Cs3Ca2Br7 (I4/mmm, no. 139)
functional: r2SCAN+rVV10
crystallographic density Dx: 3.74 g/cm^3
ΔE vs. competing phases: 3 meV atom⁻¹
E_coh per atom: 3.65 eV atom⁻¹

CoRh2Se4 (Fd-3m, no. 227), transition: Néel
functional: r2SCAN fit to orders, Monte Carlo
Néel point from a spin-model fit to magnetic orders: 341 K

Lu2Mg5S8 (Immm, no. 71)
functional: r2SCAN
atomic volume: 19.6 A^3/atom

Mg2ZnN2 (I4/mmm)
functional: PBE
net magnetic moment μ: 0.00 μ_B/atom

Y2Th5O13 (P1, no. 1)
functional: r2SCAN
ΔE vs. competing phases: 60 meV atom⁻¹

LaGd2Fe (Pnma, no. 62)
functional: PBE
formation energy: 0.01 eV atom⁻¹

LaRh (Cmcm, no. 63)
functional: r2SCAN
atomic volume: 23.6 A^3/atom

1T-RhTe2 (P-3m1, no. 164)
functional: r2SCAN+D4
crystallographic density Dx: 8.24 g/cm^3
ΔE vs. competing phases: 39 meV atom⁻¹
density of states at the Fermi level: 0.53 per eV per atom
expt.: density = 8.26 g/cm³ (X-ray density)

Rb2WBr6 (I4/mmm, no. 139)
functional: r2SCAN
maximum local magnetic moment: 1.30 Bohr magnetons
magnetization: 0.00 T

CdGeP2 (P-4m2, no. 115)
functional: r2SCAN
net magnetic moment μ: 0.00 μ_B/atom

NaMnFeH7 (Imm2)
functional: PBE
maximum local magnetic moment: 3.37 Bohr magnetons
magnetization: 0.74 T
abs(P(EF)): 100 %
energy gain of the FM state over the most stable alternative spin configuration: 0.0 meV per magnetic atom

Li3NiOF3 (P4/mmm, no. 123)
functional: r2SCAN+U
formation energy: -2.64 eV atom⁻¹